{"compound": "K2NaInAs2", "space_group": "Ibam, no. 72", "method": "r²SCAN+rVV10", "ρ [g/cm^3]": 3.53, "energy above the lowest-energy combination of other phases [meV/atom]": 9, "cohesive energy [eV per atom]": 2.61, "lab value": "K2NaInAs2 (orthorhombic): density 3.461 g/cm³ (calculated from X-ray cell)"}
{"compound": "LiYAsH", "space_group": "P4/nmm, no. 129", "method": "r²SCAN+rVV10", "ρ [g/cm^3]": 4.65, "energy above the lowest-energy combination of other phases [meV/atom]": 34, "cohesive energy [eV per atom]": 3.96}
{"compound": "CaLaFeTaO6", "space_group": "Pc, no. 7", "method": "r²SCAN+U", "ρ [g/cm^3]": 6.75, "energy above the lowest-energy combination of other phases [meV/atom]": -3}
{"compound": "MgO2", "space_group": "Pa-3, no. 205", "method": "r2SCAN meta-GGA", "ρ [g/cm^3]": 3.31, "energy above the lowest-energy combination of other phases [meV/atom]": 121, "cohesive energy [eV per atom]": 4.33, "lab value": "density 3.3 g/cm³, cohesive energy 4.388 eV per atom (single crystal, atomization enthalpy at 298.15 K)"}
{"compound": "CaCo5As3", "space_group": "Cmcm, no. 63", "method": "r2SCAN meta-GGA", "ρ [g/cm^3]": 7.21, "energy above the lowest-energy combination of other phases [meV/atom]": 69, "cohesive energy [eV per atom]": 4.12, "D(EF) [per eV per atom]": 0.36}
{"compound": "Ca3MgO4", "space_group": "R-3m", "method": "r2SCAN meta-GGA", "ρ [g/cm^3]": 3.43, "energy above the lowest-energy combination of other phases [meV/atom]": 67, "cohesive energy [eV per atom]": 5.51}
{"compound": "Sr3Ni2O5", "space_group": "Immm, no. 71", "method": "r²SCAN+U", "ρ [g/cm^3]": 5.64, "energy above the lowest-energy combination of other phases [meV/atom]": 96}
{"compound": "PbSnO4", "space_group": "I-4m2", "method": "r2SCAN meta-GGA", "ρ [g/cm^3]": 7.32, "cohesive energy [eV per atom]": 4.23}
{"compound": "VP4", "space_group": "C2/c, no. 15", "method": "r2SCAN meta-GGA", "ρ [g/cm^3]": 3.51, "cohesive energy [eV per atom]": 4.09}
{"compound": "Pb2CdO2Cl2", "space_group": "C2/m", "method": "r²SCAN+rVV10", "ρ [g/cm^3]": 6.97, "energy above the lowest-energy combination of other phases [meV/atom]": -30, "cohesive energy [eV per atom]": 3.67}
{"compound": "La2NiGa", "space_group": "Amm2, no. 38", "method": "r²SCAN+rVV10", "ρ [g/cm^3]": 6.84, "energy above the lowest-energy combination of other phases [meV/atom]": 54, "cohesive energy [eV per atom]": 4.53, "D(EF) [per eV per atom]": 0.97}
{"compound": "InV2O6", "space_group": "P-1, no. 2", "method": "r2SCAN meta-GGA", "ρ [g/cm^3]": 5.05, "energy above the lowest-energy combination of other phases [meV/atom]": 37, "cohesive energy [eV per atom]": 5.56}
{"compound": "Ba2NiWO6", "space_group": "Fm-3m, no. 225", "method": "r2SCAN meta-GGA", "ρ [g/cm^3]": 7.75, "energy above the lowest-energy combination of other phases [meV/atom]": -30, "cohesive energy [eV per atom]": 6.00}
{"compound": "Ir2InB2", "space_group": "I4/mmm, no. 139", "method": "r2SCAN meta-GGA", "ρ [g/cm^3]": 13.71, "energy above the lowest-energy combination of other phases [meV/atom]": 13, "cohesive energy [eV per atom]": 6.04, "D(EF) [per eV per atom]": 0.34}
{"compound": "Zr5Co", "space_group": "Cmcm, no. 63", "method": "r2SCAN meta-GGA", "ρ [g/cm^3]": 6.79, "energy above the lowest-energy combination of other phases [meV/atom]": 82, "cohesive energy [eV per atom]": 5.55, "D(EF) [per eV per atom]": 0.90}
{"compound": "NaCdAs", "space_group": "Pnma, no. 62", "method": "r²SCAN+rVV10", "ρ [g/cm^3]": 5.25, "energy above the lowest-energy combination of other phases [meV/atom]": -114, "cohesive energy [eV per atom]": 2.34}
{"compound": "Y3Fe", "space_group": "Pnma, no. 62", "system": "nonmagnetic calculation", "method": "r2SCAN meta-GGA", "ρ [g/cm^3]": 5.20, "cohesive energy [eV per atom]": 4.05, "D(EF) [per eV per atom]": 0.87}
{"compound": "AgHg2InSe4", "space_group": "I-42m", "method": "r²SCAN+rVV10", "ρ [g/cm^3]": 6.89, "energy above the lowest-energy combination of other phases [meV/atom]": 13, "cohesive energy [eV per atom]": 2.63, "D(EF) [per eV per atom]": 0.00}
{"compound": "Na3Ni2SbO6", "space_group": "C2/m", "method": "r²SCAN+U", "ρ [g/cm^3]": 5.17, "energy above the lowest-energy combination of other phases [meV/atom]": -49}
{"compound": "Bi2O3", "space_group": "P-421c, no. 114", "method": "r²SCAN+rVV10", "ρ [g/cm^3]": 9.25, "energy above the lowest-energy combination of other phases [meV/atom]": 13, "cohesive energy [eV per atom]": 4.06, "lab value": "density 9.14 g/cm³ (β, tetragonal); Bi2O3 (P21/c): cohesive energy 1735.6 kJ/mol (298 K, enthalpy of atomisation at 298.15 K)"}
{"compound": "DyTi2Ir2", "space_group": "I4/mmm, no. 139", "method": "r2SCAN meta-GGA", "ρ [g/cm^3]": 11.17, "energy above the lowest-energy combination of other phases [meV/atom]": -25, "D(EF) [per eV per atom]": 0.93}
{"compound": "Pr3OsSi", "space_group": "Fmmm", "method": "r2SCAN meta-GGA", "ρ [g/cm^3]": 8.17, "energy above the lowest-energy combination of other phases [meV/atom]": 153, "D(EF) [per eV per atom]": 0.76}
{"compound": "SmCo4Cu", "space_group": "P-6m2, no. 187", "method": "r2SCAN meta-GGA", "ρ [g/cm^3]": 8.87, "energy above the lowest-energy combination of other phases [meV/atom]": 79, "D(EF) [per eV per atom]": 0.77}
{"compound": "PbCl2-type BaBr2", "method": "r²SCAN+rVV10", "ρ [g/cm^3]": 4.90, "energy above the lowest-energy combination of other phases [meV/atom]": -833, "cohesive energy [eV per atom]": 4.29, "lab value": "density 4.781 g/cm³ (orthorhombic, 298 K), cohesive energy 275.8 kcal/mol"}